DFT results

the intermediate in the aqueous cleavage of the Al-Sb bond of Al(OH)2(H2O)-SbH2 (a cluster model of AlSb) by acid hydrolysis with H3O⁺ (3 further explicit waters, etchant at 1 mol/L, hydrolysis; at this point: with the bond broken and no new group other than water on the metal) was studied in ωB97M-V/SMD//B3LYP-D4, where its intrinsic atomic orbital (IAO) charge on the Al center equals 1.66 e and its IAO charge q(Sb) of the leaving atom equals -0.38 e. the second transition state for cleavage of the Al–Sb bond in the AlSb cluster model Al(OH)2(H2O)-SbH2 by OH⁻ in water (3 further explicit waters, etchant at 1 mol/L, hydrolysis; at this point: H transfer) was studied in ωB97M-V/SMD//B3LYP-D4, where its intrinsic atomic orbital (IAO) charge on the Al center equals 1.52 e and its IAO charge q(Sb) of the leaving atom equals -0.19 e.